Calculated properties

With DFT (r2SCAN), we obtain for the (110) surface of SrRhZn3 [P4/nmm] a specific surface energy of 1.00 J/m2.
Calculations on MgPd$_{8}$Sn$_{2}$ [Immm, #71] with DFT (r2SCAN) yield a density ρ of 10.19 g/cm³, an E$_{hull}$ (compound itself excluded from the hull) of 38 meV/atom, an E$_{coh}$ per atom of 4.22 eV/atom and an electronic density of states at the Fermi level N(E$_{F}$) of 0.32 per eV per atom.
With DFT (r2SCAN), we obtain for half-Heusler LiZnSb a maximum thickness-shear electromechanical coupling coefficient k² of 7.5 %, a maximum effective transverse piezoelectric coefficient e$_{31}$,f of 0.70 C/m2 and a largest ratio of the squared effective piezoelectric coefficient e$_{31}$,f to the absolute permittivity of 3.0 GPa.
With DFT (r2SCAN), we obtain for a Cd$_{2}$Sn$_{2}$As$_{3}$N(001) slab [C2, #5] a specific surface energy of 0.62 J/m2.
With r2SCAN+U, we obtain for NaFe$_{3}$O$_{5}$ [Pnnm, #58] a bulk modulus B$_{0}$ of 133 GPa.
Calculations on GeV3O9 [P-1] with r2SCAN+U yield a shear modulus of elasticity of 33 GPa and a Young modulus of 76 GPa.
With DFT (r2SCAN), we obtain for LaPt8PbB2 [P6/mmm] a mean atomic volume of 16.7 Å³ per atom.
Calculations on a ZnSnF$_{6}$(01$\bar{1}$2) slab [R$\bar{3}$, #148] with r2SCAN+rVV10 yield a specific surface energy of 0.54 J/m2.
Calculations on Cr3AlC2 [P63/mmc] with DFT (r2SCAN) yield a ΔH$_{f}$ of -0.06 eV/atom.
Calculations on a FeGe$_{2}$(312) slab [I4/mcm, #140] with DFT (r2SCAN) yield an E$_{vac}$ − E$_{F}$ of 4.41 eV.
Calculations on ScFe$_{4}$Al$_{8}$ [I4/mmm, #139] with DFT (r2SCAN) yield a ΔH$_{f}$ of -0.37 eV/atom.
Calculations on Ca2RuIrO6 [P21/c] (double counting: following, bands: pbesol, kelvin: 600) with PBEsol+DMFT at 600 K, paramagnetic yield a charge gap of the paramagnetic DMFT solution of 0.4 eV, a long-time local moment from DMFT of 2.35 μ_B and an equal-time local moment from DMFT of 2.66 μ_B.
Calculations on Ba$_{2}$S$_{3}$ [I4$_{1}$md, #109] with the RPA on formation and cohesion (on r2SCAN's orbitals) yield a RPA cohesive energy of 4.30 eV/atom and an ACFDT-RPA formation energy of -1.95 eV/atom.
With DFT (r2SCAN), we obtain for the (01-18) surface of LiNO3 [R-3c] a specific surface energy of 0.30 J/m2.
Calculations on Ca$_{7}$CuPt$_{2}$O$_{12}$ [C2, #5] with r2SCAN+rVV10 yield a density ρ of 5.64 g/cm³, an E$_{hull}$ (compound itself excluded from the hull) of 13 meV/atom and an E$_{coh}$ per atom of 5.40 eV/atom.
With DFT (r2SCAN), we obtain for Y$_{5}$Sb$_{4}$ [I4/m, #87] a ΔH$_{f}$ of -1.15 eV/atom.
With DFT (r2SCAN), we obtain for Hf$_{2}$Ni [I4/mcm, #140] a bulk modulus B$_{0}$ of 139 GPa.
Calculations on FeVO$_{4}$ [I4$_{1}$md, #109] with r2SCAN+U with spin-orbit coupling yield a spin canting angle of 0.00 degrees and a weak ferromagnetic component of the moment per magnetic ion of 0.000 μ_B.
Calculations on ZnGa$_{2}$GeAs$_{4}$ [I$\bar{4}$2m, #121] with DFT (r2SCAN) yield a bulk modulus B$_{0}$ of 71 GPa.
Calculations on Fe$_{3}$Au [P4/mmm, #123] with DFT (r2SCAN) yield a net magnetization of 2.19 μB per atom.
With r2SCAN+rVV10, we obtain for bayerite Al(OH)$_{3}$ a ΔH$_{f}$ of -1.91 eV/atom. Experimentally, Al2O3(H2O)3 (β-Al2O3·3H2O, P21/c) has a formation enthalpy of -609.4 kcal/mol (298 K).
Calculations on the (021) surface of C4N4S3 [Pbcn] with r2SCAN+rVV10 yield a specific surface energy of 0.18 J/m2.
Calculations on Ga$_{2}$Te$_{5}$ [I4/m, #87] with G₀W₀@HSE06 with spin-orbit coupling yield an E$_{inv}$ (G0W0, negative for inverted bands) of 2.14 eV and a G0W0 class margin of 2.14 eV.
Calculations on the (010) surface of NiAsO3 [P21/c] with r2SCAN+U yield a specific surface energy of 0.21 J/m2.